DFT results

## Zr3TiB8 (Fmmm)
r2SCAN meta-GGA results
net magnetic moment μ: 0.00 μB/atom

## SnS3 (P3121)
r2SCAN+rVV10 results
crystal density: 2.58 g/cm3
formation energy with respect to competing phases: 218 meV atom⁻¹
cohesive energy: 3.35 eV per atom

## ScAg3GeO5 (Cm), NSP calculation
r2SCAN meta-GGA results
computed min. direct gap: 1.53 eV

## LiFe2F6 (P42nm)
r2SCAN+U results
formation enthalpy: -2.74 eV per atom

## MoCo (P21/m), (10-2) surface
r2SCAN meta-GGA results
work function Φ: 4.08 eV

## LiMoO2 (I41/amd)
r2SCAN+U results
net magnetic moment μ: 0.00 μB/atom

## MnAu6Zn (C2/m)
r2SCAN meta-GGA results
average volume per atom: 16.8 Å^3/atom

## L10 CuNi
r2SCAN meta-GGA results
K_0: 193 GPa

## ZnBaGe3 (Pnma), temperature: melting, phases: both
ab initio molecular dynamics (r2SCAN, at a learned potential's melting point) results
mean atomic volume of the crystal at the computed melting point from first-principles molecular dynamics: 24.56 Å^3/atom

## AlLaGe3 (R-3m)
r2SCAN meta-GGA results
formation enthalpy: -0.41 eV per atom

## Fe8Nb3Zr(112) surface (I-42d)
r2SCAN meta-GGA results
surface energy γ: 2.59 J m⁻²

## OsInO4 (P21/c)
HSE06 hybrid DFT results
computed E_g: 1.71 eV